Calculations on Fe2ThUO6 in #26 with r2SCAN+U yield a shear modulus of elasticity of 56 GPa and an elastic modulus of 151 GPa.
With DFT-r2SCAN, we obtain for CaMn2Bi2 in #11 a computed energy gap of 0.2 eV.
With r2SCAN+U, we obtain for Tl2MnF6 in #164 (remark: the magnetic order is undecided) a total magnetic moment per atom of 0.3 Bohr magnetons per atom.
Calculations on Cs2VF6 in #63 with r2SCAN+U yield a mass per unit volume of 4.35 g/cm³ and an energy relative to the most stable decomposition products of -56 meV per atom.
Calculations on MgTa2S4 in Pmma with DFT-HSE06 yield a computed energy gap of 0.6 eV.
With DFT-PBE, we obtain for V2Pt in Cmcm a largest atomic magnetic moment of 1.11 μ_B, a saturation magnetic polarisation J_s of 0.00 T, a Fermi-level spin polarization magnitude of 0.0 % and an energetic preference for ferromagnetism over the lowest-lying alternative ordering of -46 meV per magnetic atom.
Calculations on Ca4AlAsS4 in #156 with DFT-r2SCAN yield a heat of formation of -2.0 eV per atom.
With DFT-HSE06, we obtain for Ge2H7Cl3 in #1 a computed energy gap of 6.3 eV.